the reaction CCCCC* → CCC* + C2* on Si-terminated NiSi2(111) / optB88-vdW//rev-vdW-DF2 (remark: the same calculation in rev-vdW-DF2 missed its lab check; the surface itself rearranges) / E$_{TS}$ − E$_{IS}$, with the adsorbed reactant as initial state: 1.02 eV
reaction W((CH3)3CN)2(CH3NCH2)(N(CH3)2)* → W((CH3)3CN)2(N(CH3)2)* + CH3NCH2* on Si-terminated tetragonal WSi2(112) / RPBE//rev-vdW-DF2 (remark: the barrier may be too low, as DFT didn't follow the whole path) / E$_{TS}$ − E$_{IS}$, with the adsorbed reactant as initial state: 0.38 eV